RPBE//r2SCAN+rVV10 run on Cl/Si(001)-(2×1) with rebonded SB-type steps, reaction GeH4(g) + Cl* → GeH3* + HCl(g) (exchange with a surface group; the two bonds swap partners) at a surface Si atom that is rebonded to a step, 4.73 nm² cell (remark: not checked against measurements) finished: activation barrier (from the adsorbed state) = 2.10 eV, transition-state energy (relative to the separated reactants) = 2.36 eV, reverse barrier (from the adsorbed products) = 1.12 eV, overall barrier (largest rise from any state to a later one, desorption included) = 2.36 eV